First-principles data

r2SCAN predicts that Sc3Co4Ag in Im-3m has a modulus of elasticity in shear of 61 GPa and an elastic modulus (E) of 152 GPa.
r2SCAN predicts that AgSi2BP4 in I-42m, #121 has a modulus of elasticity in shear of 70 GPa and an elastic modulus (E) of 175 GPa.
r2SCAN gives Rb3Ba4AgHf2Zr2Nb4O24 in Cmm2 a modulus of elasticity in shear of 101 GPa and an elastic modulus (E) of 252 GPa.
r2SCAN predicts that beryllium aluminum niobium oxide (Be2AlNbO6) in R-3, #148 has a modulus of elasticity in shear of 136 GPa and an elastic modulus (E) of 340 GPa.
r2SCAN+rVV10 gives indium tin telluride (In2Sn2Te3) in R-3m, #166 a modulus of elasticity in shear of 16 GPa and an elastic modulus (E) of 42 GPa.
r2SCAN+rVV10 predicts that Ba2BiCdO6 in Fm-3m has a modulus of elasticity in shear of 60 GPa and an elastic modulus (E) of 154 GPa.
r2SCAN predicts that Ba5Nb2O9 in I4/mmm has a modulus of elasticity in shear of 53 GPa and an elastic modulus (E) of 138 GPa.
r2SCAN predicts that lithium niobite (NbLiO2) has a modulus of elasticity in shear of 111 GPa and an elastic modulus (E) of 272 GPa.
r2SCAN gives Ga2BaLi2O2N2 in P42/m, #84 a modulus of elasticity in shear of 67 GPa and an elastic modulus (E) of 167 GPa.
LDA gives praseodymium ruthenium boride (PrRu4B4) in P42/n, #86 a modulus of elasticity in shear of 108 GPa and an elastic modulus (E) of 285 GPa.
In the lab, KTaO3 (Pm-3m) shows a shear modulus of 124 GPa and a Young's modulus of 316 GPa. r2SCAN gives KTaO3 in Fd-3m a modulus of elasticity in shear of 92 GPa and an elastic modulus (E) of 226 GPa.
r2SCAN predicts that HfMo6S8 in R-3 has a modulus of elasticity in shear of 52 GPa and an elastic modulus (E) of 137 GPa.